[PBEsol] SiTi (space group I-4m2), cell parameters taken from SiGa: mean distance from the Ti site to its 6 nearest neighbours = 2.610 Å
[PBE] GeTi3O8 (space group C2/m): mean distance from the Ti site to its 6 nearest neighbours = 1.974 Å
[PBE+D3(BJ)] SnTiS2Se2 (space group Pm): mean distance from the Ti site to its 6 nearest neighbours = 2.516 Å
[PBE+D3(BJ)] TiZrSe3Te (space group P21/m): mean distance from the Ti site to its 6 nearest neighbours = 2.661 Å
[r2SCAN] ZrTi2N3 (space group P2/m): mean distance from the Ti site to its 6 nearest neighbours = 2.172 Å